{"formula": "SiC", "sg": "P63/mmc", "case": "(10-10) surface, 12.4 Å film", "xc": "GGA-PBEsol", "density of states within about 0.2 eV of the Fermi level [states/eV per atom]": 0.350}
{"formula": "(112̄0) InAuPdSn surface", "sg": "P3m1, No. 156", "case": "8.4 Å thin film", "xc": "GGA-PBE", "density of states within about 0.2 eV of the Fermi level [states/eV per atom]": 0.514}
{"formula": "(010) WIrO₄ surface", "sg": "Cmmm, No. 65", "case": "6.7 Å thin film", "xc": "GGA-PBEsol", "density of states within about 0.2 eV of the Fermi level [states/eV per atom]": 0.803}
{"formula": "ZrTa₂C₃", "sg": "Immm, No. 71", "xc": "r²SCAN", "density of states within about 0.2 eV of the Fermi level [states/eV per atom]": 0.278}